We ran PBE0-D3(BJ)/SMD//B3LYP-D4 on the Si–N bond-breaking reaction of the SiCN model cluster Si(CH₃)(OH)₂-NHSiH₃ with HF and HCl in water (explicit solvation by 3 extra waters, 1 molar etchant in preassociated form, associative channel) (remark: this method missed its lab check) and found that its ΔGRC relative to isolated reactants (T = 25 °C) is -3.9 kJ mol⁻¹, its ΔG_TS1 referenced to the separate reactants (Si–F bond making and H transfer, T = 25 °C) is 27.9 kJ mol⁻¹, its ΔG of the adduct intermediate with respect to the separate reactants at 25 °C is -7.6 kJ mol⁻¹ and its product-complex free energy at 25 °C, referenced to the free reactants is -76.8 kJ mol⁻¹. When the reaction N₂H₄* → NH₂NH* + H* on Ru(10-15) precovered with 1.2 DMBD per nm² (1.69 nm² cell, dmbd: 2,3-dimethylbutadiene) is calculated with rev-vdW-DF2 (remark: not checked against measurements), the reaction energy relative to isolated adsorbed species, without coadsorbate interactions is -0.55 eV. When the Si–N scission reaction between F⁻ and a water-solvated silicon nitride cluster (SiF₃-NHSiH₃) (plus 2 explicit H2O, etchant conc. 1 M, proceeding associatively) is calculated with ωB97M-V/SMD//B3LYP-D4 (remark: this method missed its lab check), the electronic energy change on forming the reactant complex from the isolated reactants is -35.4 kJ mol⁻¹, the electronic energy of the first saddle point (Si–F bond formation) measured from the separated reactants is -33.9 kJ mol⁻¹, the ΔE_elec of the first intermediate (adduct) vs. separated reactants is -111.4 kJ mol⁻¹, the ΔEel(TS2, Si–O formation) vs. separated reactants is -82.7 kJ mol⁻¹, the electronic energy of the second intermediate (adduct) relative to the isolated reactants is -88.1 kJ mol⁻¹ and the electronic energy of the third transition state (2 hydrogen transfers) with respect to the isolated reactants is -64.0 kJ mol⁻¹. We ran r2SCAN+rVV10 on wurtzite ZnS with 25% Ca on the cation sublattice (0 GPa, Zn₃₆Ca₁₂S₄₈ quasirandom supercell, single configuration) and found that its volume per cation site is 42.70 Å^3, its c/a is 1.583 and its mean wurtzite u value is 0.3842. When gaseous W(O)Et4 (name: tetraethyloxotungsten) is calculated with ωB97M-V without VV10//ωB97X-D3(BJ), the permanent dipole moment (PDM) is 2.50 D. When H₂ on the (110) surface of molybdenum precovered with 3.6 PF₃ species per nm² (slab cell with a surface area of 1.12 nm²) is calculated with r2SCAN+rVV10//rev-vdW-DF2 (remark: the same calculation in rev-vdW-DF2 missed its lab check on clean surfaces; it may split as it lands), the adsorption energy E_ads (negative = bound) is -0.46 eV. When Cr on the Ti site in anatase titanium dioxide (No. 141) (charge 0, spin 1, about C2v symmetry, nucleus: Ti with 6 O at 1.86 to 2.04 Å, 3.02 Å from the atom with the most spin, mean of 2 alike) is calculated with r2SCAN on HSE06 geometries (remark: not checked against measurements), the ⁴⁷Ti quadrupolar coupling constant is 10.3 MHz. When the etch step CHF3(g) → CHF2 (on 1 As) + F (on 1 In) (CHF3 breaking its C-F bond) on pristine InAs(110) (A_cell = 1.57 nm²) is calculated with r2SCAN+rVV10, the ZPE(TS) − ZPE(adsorbed reactant) is -0.06 eV, the ΔE_ZPE of the transition state vs. separated reactants is -0.05 eV, the ZPE correction to the reactant adsorption energy is 0.01 eV and the zero-point energy difference, product minus isolated reactants is -0.03 eV. We ran HSE06 on r2SCAN geometries on an O atom (bonded to 3 Ga; 2.69 Å from the defect) at an O vacancy holding one H (charge +1; as H on metal; the missing O was bonded to 3 Ga; nearest metals Ga at 1.7 Å, Ga at 1.9 Å, Ga at 2.3 Å, Ga at 3.0 Å and Ga at 3.7 Å) in amorphous Ga2O3 (remark: such values missed their lab check; a learned potential made the glass) and found that its electric quadrupole coupling constant C_Q of the O-17 nucleus is 6.03 MHz. We ran BEEF-vdW on rev-vdW-DF2 geometries on an ordered monolayer of the aminosilane C10H12F5NSi (O-H* + R-SiMe2(NMe2) → O-SiMe2R* + HNMe2, R = pentafluorophenyl) on (0001) face of 4H-SiC fully covered with OH, one on each surface Si atom (molecular coverage 3.05 nm⁻², 2 per periodic cell) (remark: this kind of calculation missed its lab check; on the hexagonally stacked one of this polytype's two terraces; such changes were mostly too negative; the uncoated slab has two close forms, which differ in work function) and found that its WF shift vs. uncoated substrate (flat-band vacuum-level step) is 1.07 eV. We ran r2SCAN on r2SCAN+rVV10 geometries on a Si atom (in C3H9O4Si; bonded to 2 O and C, and to O of the surface) of the adsorbed product of the step O-SiMe2(OMe)* + O3 → O-SiMe(OMe)(OOOMe)* (earlier: SiMe2(OMe)2 binds at O-H and loses OMe as MeOH) on SiO₂(101) (α-cristobalite, single SiOH: 4.9 nm⁻²) (coverage 0.61 × 10¹⁴ cm⁻²) (remark: the product may have lower forms) and found that its ground-state q_Bader(Si) is 3.09 e, its final-state partial charge on Si from Bader analysis, including the charge of the core hole is 2.98 e and its number of electrons gained by the adsorbate on core-hole formation from Bader analysis, which overestimates the charge transfer is 0.21. When the complex formed by N on the O site and Sc on the Zr site in monoclinic zirconia (lowest-energy configuration for each charge state) is calculated with DD-r2SCAN (remark: the supercell may bias an open shell's anisotropy; not checked against measurements), the lowest of the three principal elastic dipole components, charge +1, Fermi level pinned to the VBM (positive = lattice dilation) is -0.9 eV, the median eigenvalue of Pij for q = +1 and EF = Ev (positive = lattice expansion) is 0.2 eV and the largest elastic dipole eigenvalue at charge +1, Fermi energy at the valence-band maximum (positive if the lattice expands) is 6.6 eV. We ran DD-PBE0 on HSE06 geometries on Mn on Si's site in zinc-blende SiGe (F-43m) (an ordered alloy, charge +1, spin 1, about Td symmetry, nucleus: Ge with 3 Si at 2.39 Å and 1 Mn at 2.51 Å, 2.51 Å from the atom with the most spin, mean of 4 alike) (remark: may be spin-contaminated) and found that its atomic spin population (Voronoi partitioning) is -0.158 electrons. We ran DFT (r2SCAN) on a single F atom inserted into amorphous TiN (mean across supercells) (remark: not checked against measurements; the glass itself settled at a site, which makes this unsure; a most stable site has a host atom moved to another place, and a lower one may have been missed; a cell of the glass isn't fully settled; a learned potential made the glass) and found that its quantum zero-point correction to the solution energy at the preferred site from molecular F₂ gas is 0.02 eV. We ran ωB97X-D3(BJ) on the initial complex formed between YCl₃ and HI in the gas phase before protolytic cleavage to YCl₂I and HCl (spin multiplicity 1) and found that its molar entropy at 298 K and 1 bar referenced to the isolated reactants is -109.5 J/(mol K) and its sum of Hirshfeld charges on the atoms of the first reactant is -0.33 e. When the aqueous conversion of [Pb(C4H3O6)(H2O)]⁻ (distorted seesaw, singlet, ligand bound by 1 alcohol O, 1 alcohol OH and 1 carboxyl O, protonated at coordinated alcohol O) to [Pb(C4H3O6)]⁻ (trigonal pyramidal, singlet, ligand bound by 1 alcohol O and 2 carboxyl O, protonated at alcohol O) (balanced by liquid water; ligand, in any protonation state: L-tartrate) is calculated with PBE0-D3(BJ)/SMD//B3LYP-D4 with no outer waters (remark: not checked against measurements), the change in standard Gibbs free energy at 25 °C is -13.4 kJ mol⁻¹. When a Zn atom (bonded to 4 O; 2.95 Å from the defect) at an O vacancy with one H 2.9 Å away (charge -1; as H on metal; the missing O was bonded to 1 Ga and 3 Zn; the metals nearest to the vacant site are Zn at 1.7 Å, Ga at 1.7 Å, Zn at 1.7 Å, Zn at 2.6 Å and Zn at 2.9 Å) in amorphous 1:3:6 indium-gallium-zinc oxide is calculated with DFT (r2SCAN) (remark: not checked against measurements; a learned potential made the glass; metals trap two of the electrons, and in HSE06 such forms are almost never as stable as charge +1; without the cell's charged background, about 0.2 eV higher per unit of positive charge; with the core hole its sign may differ), the initial-state zinc 1s core-electron binding energy minus its mean value in the film without defects is -0.28 eV and the initial-state ΔBE(Zn 1s) vs. the same atom without the defect is 0.02 eV. When Sr on the Si site in beta-silicon nitride (relaxed off-site Sr, interstitial–vacancy-like configuration, defect charge -2) is calculated with hybrid DFT (HSE06) (remark: its small supercell probably lowers the symmetry), the 5th shortest Sr···N contact distance among N atoms adjacent to Sr or to its initial position is 4.06 Å and the Sr–N stretching force constant for the 5th nearest N among the neighbors of Sr and of its initial site is -0.4 eV/Å². We ran r2SCAN with semicore states on an O atom (bonded to 4 In at 2.15 to 2.30 Å) in amorphous 4:1:1 indium-gallium-zinc oxide (defect-free quenched configuration #7) (remark: such values missed their lab check; a learned potential made the glass) and found that its electric quadrupole coupling constant C_Q of the O-17 nucleus is -2.54 MHz. When H/Nb(110) with 6.5 H atoms nm⁻² adsorbed on the originally clean surface (0.92 nm² slab cell) is calculated with r2SCAN+rVV10 (remark: from a provisional projection), the mean ICOHP per H-Nb bond, added H with 3 Nb neighbors is -1.67 eV and the mean ICOBI per H–Nb bond, added H with 3 Nb neighbours is 0.25. When the bound P–vacancy pair, with the vacancy on the Ta site, in tantalum disilicide (No. 180) (P with 7 Si and 2 Ta neighbors, incl. vacancy formation, μ_P from PH₃ with H₂ released, μ_Ta from pure Ta) is calculated with RPBE on rescaled r2SCAN geometries (remark: not checked against measurements), the heat of solution without zero-point correction is 4.23 eV and the solution energy including r2SCAN zero-point energy is 4.04 eV. We ran ωB97M-V/C-PCM//B3LYP-D4 with no outer waters on the complexation equilibrium [Ge(H₂O)₄]²⁺ + C₂H₄NO₂⁻ ⇌ [Ge(C₂H₅NO₂)(OH)(H₂O)]⁺ + 2 H₂O in water (ligand, in any protonation state: glycinate) (remark: the same calculation in ωB97M-V/SMD missed its lab check) and found that its decadic logarithm of the complexation constant at 25 °C is 35.1. We ran HSE06-D3(BJ)//r2SCAN+rVV10 with a CCSD(T) cluster correction on the etch step (*Si)3SiBr + H2O(g) → (*Si)2SiBr(OH) + *SiH (H2O breaking the Si-Si back bond) on Si(111) surface with each topmost Si atom bonded to one Br atom (A_cell = 1.15 nm²) (remark: not checked against measurements) and found that its adsorption energy E_ads before reaction (negative = exothermic) is -0.13 eV. We ran HSE06 on r2SCAN geometries on an O atom (bonded to 3 In; to 4 In without the defect; 1.90 Å from the defect) at an O vacancy (charge +2; the missing O was bonded to 4 In; nearest metals In at 2.3 Å, In at 2.5 Å, In at 2.5 Å, In at 2.7 Å and In at 3.7 Å) in In₂O₃ in the amorphous state (remark: such values missed their lab check; a learned potential made the glass) and found that its electric quadrupole coupling constant C_Q of the O-17 nucleus is 5.93 MHz. When Li on the Zr site in rock-salt zirconium nitride (No. 225) is calculated with DFT-PBEsol (remark: not checked against measurements), the one third of the trace of the isotropic elastic dipole tensor, Tr(P)/3 (positive if the defect expands the lattice) is -5.3 eV. When a loss peak (mostly the O-H stretch of hydrogen-bonded OH bonded to Ga and In) in the infrared difference spectrum (after less before, reacting groups only, field normal to the surface, 20 cm-1 line width) of the step O-H* + AlMe3 → O-AlMe2* + CH4 on a-InGaZnO₄ surface at a coverage of 6.9 OH/nm² (1.2 nm² per periodic cell) is calculated with r2SCAN+rVV10 (remark: not checked against measurements; one small patch, and a learned potential made the glass; the product may have lower forms), the IR intensity loss per cell (equivalent single line of the same peak height) is 9.3 km/mol. When a Fe interstitial in ordered Ga₀.₇₅Al₀.₂₅P (No. 215) (alloy with ordered site occupancies) is calculated with r2SCAN with HSE06 band edges (remark: a lower state may be missing; less sure for a partly filled d or f shell), the E(2+/+) - E_VBM is 0.45 eV, the E_CBM - E(2+/+) is 1.84 eV, the E(+/0) - E_VBM is 1.43 eV and the E_CBM - E(+/0) is 0.86 eV. We ran PW6B95-D3(BJ)//ωB97X-D3(BJ) on an intermediate of the gas-phase protolysis MoO(NH2)2Cl2 + NH3 → MoO(NH2)3Cl + HCl (singlet, whose only reacting bonds are the old H-N and the new Mo-N) (remark: not checked against measurements) and found that its relative enthalpy at 298 K (vs. separated reactants) is 8.9 kJ mol⁻¹. We ran hybrid DFT (HSE06) on an interstitial O atom near the interface of HfO₂ with GaN(0001) (at 4.4 Å from interface 2 into amorphous HfO₂ (GaN (000-1), N face, against HfO₂), q = 0: bonded to 3 Hf + 1 O, q = -2: bonded to 4 Hf) (remark: one site in one model) and found that its net spin magnetic moment in charge state 0 is 0.00 Bohr magnetons, its nearest-neighbour distance of the O atom (O–O), q = 0 is 1.428 Å and its intrinsic atomic orbital (IAO) partial charge of O in charge state 0 is -0.44 e. When an O vacancy with added F near the interface of amorphous Al₂O₃ on SnO(001) (in the SnO, 2.7 Å away from interface 1) is calculated with HSE06+D3(BJ) (remark: one site in one model; one charge is only metastable; its depth differs with its charge; this method missed its lab check), the (+1/0) charge transition level above the VBM of SnO is 0.84 eV, the (+1/-1) charge transition level above the VBM of SnO is 0.83 eV and the (0/-1) charge transition level above the VBM of SnO is 0.82 eV. When As on the O site in zircon-type hafnium silicate is calculated with DD-RSH-CAM, the shortest As–O separation, defect charge +7 is 1.71 Å and the off-center displacement of As (charge state +7) is 1.57 Å. We ran DFT (r2SCAN) on a Ge vacancy with added 4 H near the interface of pseudomorphic Si0.5Ge0.5 on Si(001) (in the Si₀.₅Ge₀.₅, 3.5 Å away from interface 1) (remark: one site in one model; not checked against measurements) and found that its Eb(4 H), free-atom reference, positive if bound, EF = E_VBM + Eg/2 of Si₀.₅Ge₀.₅ is 10.95 eV and its binding energy w.r.t. 4 gas-phase H atoms (positive when bound), Fermi level at the conduction band edge of Si₀.₅Ge₀.₅ is 10.54 eV.